First-principles data

HSE06 (relaxed in HSE06) run on an O vacancy in amorphous In-Nb oxide (In:Nb = 5:1), 8 sampled sites that can trap electrons, Fermi level at the conduction band minimum (remark: a learned potential made the glass; not checked against measurements; single trapped electrons weren't searched, and may be lower in hybrids) finished: fraction of sites with thermodynamically stable charge state +2 = 62 %, fraction of sites with thermodynamically stable charge state 0 = 38 %
HSE06 (relaxed in HSE06) run on an O vacancy in amorphous In-Ga-Zn oxide (In:Ga:Zn = 4:1:1), 22 sampled sites that can trap electrons, Fermi level at the conduction band minimum (remark: a learned potential made the glass; not checked against measurements) finished: fraction of sites with thermodynamically stable charge state +2 = 95 %, fraction of sites with thermodynamically stable charge state 0 = 5 %